crystal & case & method & remark & result \\
\hline
amorphous InGaZnO$_{4}$ generated with a cooling rate of 3 K/ps & In atom (bonded to 5 O; to 6 O without the defect; 2.57 Å from the defect) at an O vacancy holding two H (charge +2; as one H on metal and a hydroxyl; the missing O was bonded to 1 In, 1 Ga and 2 Zn; nearest metals Ga at 1.9 Å, Zn at 2.1 Å, Zn at 2.5 Å, In at 2.6 Å and Ga at 3.5 Å) & r2SCAN & not checked against measurements; a learned potential made the glass; includes a lasting rearrangement of the glass; without the cell's charged background, about 0.2 eV higher per unit of positive charge; with the core hole its sign may differ & initial-state In 1s core-level binding energy shift relative to the In average in the defect-free film 0.77 eV; initial-state contribution to the In 1s binding energy shift, referenced to the same atom with no defect present 0.22 eV \\
amorphous In-Ga-Zn oxide (In:Ga:Zn = 2:1:1) & In atom (neighbours O at 2.11, 2.15, 2.17, 2.23, 2.36 and 2.47 Å; nearest metal Ga at 3.12 Å), defect-free, quenched sample 3 & r2SCAN & not checked against measurements; a learned potential made the glass & initial-state In 1s core-level binding energy shift relative to the In average in the defect-free film 0.21 eV \\
amorphous In2O3 & In atom (bonded to 5 O; 2.82 Å from the defect) at interstitial H (charge -1; as a hydroxyl; nearest metals In at 2.5 Å, In at 2.5 Å, In at 2.6 Å, In at 2.8 Å and In at 2.8 Å) & r2SCAN & not checked against measurements; a learned potential made the glass; it may ionize in a larger cell; metals trap two of the electrons, and in HSE06 such forms are almost never as stable as charge +1; includes a lasting rearrangement of the glass; without the cell's charged background, about 0.2 eV higher per unit of positive charge; with the core hole its sign may differ & initial-state In 1s core-level binding energy shift relative to the In average in the defect-free film -0.02 eV; initial-state contribution to the In 1s binding energy shift, referenced to the same atom with no defect present 0.19 eV \\
amorphous multicomponent oxide with In, Ga and Zn cations in a mole ratio of 3:1:2 & In atom (bonded to 6 O; 2.45 Å from the defect) at interstitial H (charge -1; as a hydroxyl; nearest metals Zn at 2.2 Å, In at 2.5 Å, In at 2.7 Å, Ga at 3.3 Å and Ga at 3.3 Å) & r2SCAN & not checked against measurements; a learned potential made the glass; the structure isn't a minimum in HSE06; it may ionize in a larger cell; metals trap two of the electrons, and in HSE06 such forms are almost never as stable as charge +1; includes a lasting rearrangement of the glass; without the cell's charged background, about 0.2 eV higher per unit of positive charge; with the core hole its sign may differ & initial-state In 1s core-level binding energy shift relative to the In average in the defect-free film 0.14 eV; initial-state contribution to the In 1s binding energy shift, referenced to the same atom with no defect present 0.43 eV \\